Calculated properties

| crystal | space group | theory | computed band gap [eV] |
|---|---|---|---|
| lithium orthoniobate | I-43m | DD-r2SCANH with spin-orbit coupling | 6.8 |